Calculated properties

Task: estimate the DFT (PBEsol) result for magnesium orthovanadate (No. 166).
Answer: ΔE_f -2.53 eV per atom

Q: What does HISS give for a neutral Ge-on-Si antisite defect (site 2 of 2) in SnGe3Si (No. 8) (30-atom host supercell)?
A: The DOS near E_F (about ±0.4 eV) is 0.015 states/eV per atom.